With r2SCAN+rVV10, we obtain for the reaction O-H* + SiF4 → O-SiF3* + HF (first ligand exchange) on hydroxylated α-Al2O3(0001) (15.3 bridging OH nm⁻²) (simulation box cross-sectional area: 1.37 nm2) an outward dipole moment change Δμ per cell after the reaction step, relative to the surface before it, excluding any gas-phase product of -0.52 e Å.
With harmonic transition-state theory on r2SCAN+rVV10//rev-vdW-DF2, we obtain for the reaction MoCp2* → Mo(cyclo[CCHCHCHCH])(Cp)* + H* on Si-terminated Mo5Si3(110) (remark: the same calculation in rev-vdW-DF2 missed its lab check on barriers) a log10 of the forward rate constant in s⁻¹ at 200 °C of 10.3, a log10 of the forward rate constant in s⁻¹ at 300 °C of 10.9, a log10 of the forward rate constant in s⁻¹ at 400 °C of 11.2 and a log10 of the reverse rate constant in s⁻¹ at 300 °C, per site at unit coverages of 3.0.
With B3LYP-D4/C-PCM, we obtain for the fifth transition state in the aqueous cleavage of the Si-N bond of Si(NH2)2F-NHSiH3 (a cluster model of silicon nitride) by HF2⁻ (6 further explicit waters, etchant at 1 mol/L, associative path; at this point: Si-N breaks) a Si–N distance to the leaving group of 2.691 Å and an imaginary frequency magnitude of 114 cm⁻¹.
With ωB97M-V/C-PCM//B3LYP-D4, we obtain for the aqueous cleavage of the Si-Si bond of SiH(SiH3)2-SiH3 (a cluster model of silicon) by HF2⁻ (no further explicit waters, etchant at 1 mol/L, direct path with no adduct) (remark: this method missed its lab check; the change with temperature is unreliable; B3LYP-D4 and ωB97M-V disagree, so the saddle may be misplaced; a lower path may exist; with so few waters the barrier may be far off) a common logarithm of the transition-state theory (TST) rate per bond per second in 1 molar etchant at 80 °C of -0.5.
With r2SCAN meta-GGA, we obtain for an O atom (bonded to 4 Zn; 3.93 Å from the defect) at an O vacancy with one H 3.0 Å away (charge -1; as H on metal; the missing O was bonded to 1 Ga and 2 Zn; the metals nearest to the vacant site are Ga at 1.6 Å, Zn at 1.7 Å, Zn at 2.0 Å, Zn at 3.0 Å and Zn at 3.2 Å) in amorphous oxide with a metal composition of In:Ga:Zn = 5:1:3 (remark: not checked against measurements; a learned potential made the glass; it may ionize in a larger cell; metals trap two of the electrons, and in HSE06 such forms are almost never as stable as charge +1; without the cell's charged background, about 0.2 eV higher per unit of positive charge; with the core hole its sign may differ) a ΔE_B(O 1s, initial state) with respect to the pristine-film O average of -0.21 eV and an initial-state chemical shift of the O 1s XPS binding energy from the same atom's defect-free value of -0.01 eV.
Calculations on an F atom (in CHF2; bonded to C; accepting an H bond from N; one of 2 alike) of reacted CF2 (turned into CHF2 (with H from the slab, on N)) on Si(100)(2×1) with 0.5 ML NH2 and 0.5 ML H paired on each dimer, with NH2 confined to one side of the row (adsorbed at a surface density of 0.85 × 10¹⁴ per cm²) with r2SCAN ΔSCF on r2SCAN+rVV10 geometries (remark: other products may be lower) yield a F 1s core-level binding energy (CLBE, from the surface's pre-adsorption vacuum level, aligned to one measured peak) of 691.04 eV.
With HSE06 hybrid DFT, we obtain for interstitial O near the interface of a-SiO2 on a-InGaZnO4 (interface model 2) (on the a-InGaZnO4 side, 5.2 Å from interface 2, bonds: 1 O at charge +2, 1 Si and 2 Zn at charge -2) (remark: one site in one model; its depth differs with its charge; this method missed its lab check) a Fermi contact coupling of 17O at the atom carrying the most spin, charge state -1 of -51.2 MHz.
With PBEsol ΔSCF on HSE06 geometries, we obtain for a Hf atom (bonded to 5 O at 2.00 to 2.19 Å and 1 N at 2.17 Å; bonded to the added N; 1.5 Å into the amorphous HfO2 from the interface) at N on O's site with added H (charge 0; 0.9 Å into the amorphous In3GaZn2O8 from the interface) in a stack of amorphous HfO2 on amorphous In3GaZn2O8 (remark: atoms' shifts narrowly missed their lab check; one small model of the interface; the frozen core made Hf's shifts 21% too large in test molecules) a Hf 4f XPS peak shift toward higher binding energy from the average position inside the amorphous HfO2 before the defect is introduced of -0.33 eV, an initial-state (IS) core-level shift ΔE_IS of Hf 4f, with the mean binding energy inside the defect-free amorphous HfO2 taken as zero of -0.34 eV and a core-hole relaxation contribution to the Hf 4f chemical shift vs. the defect-free a-HfO2 interior average of 0.01 eV.
With binary-encounter-Bethe (BEB) theory on Hartree-Fock orbitals with an ωB97M-V threshold, we obtain for gaseous IrOBr4 (name: tetrabromooxoiridium) (remark: not checked against measurements; its ionization threshold is unsure) a total electron ionization cross section at 10 eV of 0.00973 Å².
Calculations on the reaction Ni(NH3)2* + 2 F* → Ni vacancy + NiF2(NH3)2(g) at a top Ni atom (originally bonded to 5 F) on (110) NiF2 surface (periodic surface cell, 1.20 nm² in area) with ωB97M-V//r2SCAN+rVV10 (remark: not checked against measurements; a structure isn't fully relaxed; another spin state is close in energy) yield an energy cost of releasing the etch product from the surface into the gas phase of 5.23 eV.
With optB88-vdW//rev-vdW-DF2, we obtain for the reaction of adsorbed ZrF4 with adsorbed SiCl3 to adsorbed ZrF3 and adsorbed SiCl3F on Si-terminated ZrSi2(021) (axes c < a < b) (remark: the same calculation in rev-vdW-DF2 missed its lab check; further bonds break past the saddle) an activation energy relative to the separately adsorbed reactants of 1.16 eV.
With binary-encounter-Bethe (BEB) theory on G0W0 levels//ωB97X-D3(BJ), we obtain for gaseous HOBr (name: hypobromous acid) (remark: not checked against measurements) a position of the maximum in the electron ionisation cross-section of 75 eV.
Calculations on an isolated slab with 8 metal-atom layers built from bulk antipolar Pbca ZrO2 in the (210) orientation (H2O adsorbed on both surfaces at 6 per 74 Å² each, indexed to lattice parameters 10.1, 5.3 and 5.1 Å) with LDA on r2SCAN+rVV10 geometries (remark: the same calculation in r2SCAN+rVV10 missed its lab check) yield a surface energy per unit area (mean of both faces, relative to the crystal and free H2O at 0 K) of -0.69 J/m^2 and an integral adsorption energy per H2O, starting from the uncovered film (negative for exothermic uptake) of -1.841 eV.
Calculations on the band of the Mo-O stretch of O bonded to Mo (one mode per cell) at the reacting site after the step MoO2Cl* → MoO2* + Cl* (earlier: MoO2Cl2 dissociates at its bond to Cl) on bare p(2x2) Ge(100) slab with buckled Ge–Ge dimers (computational cell 1.3 nm² in area) with r2SCAN+rVV10 (remark: the product may have lower forms) yield a harmonic frequency ω of 959 cm⁻¹.
Calculations on the gas-phase silylation Rh(Me-amd)(CO)2 + Si2H6 → Rh(SiH3)(CO)2 + SiH3N(C(CH3)(NCH3))(CH3) (Me-amd: N,N'-dimethylacetamidinate) with PW6B95-D3(BJ)//ωB97X-D3(BJ) (remark: not checked against measurements) yield a Δ_rH(298 K) of 18.9 kJ/mol.
With G0W0@ωB97X-D3(BJ)//ωB97X-D3(BJ), we obtain for gaseous HCS (name: thioformyl radical) (remark: not checked against measurements) an IE of occupied level 7, numbered from the top with degenerate levels merged of 18.9 eV, an IE of occupied level 8, numbered from the top with degenerate levels merged of 19.6 eV and an IE of occupied level 9, numbered from the top with degenerate levels merged of 25.2 eV.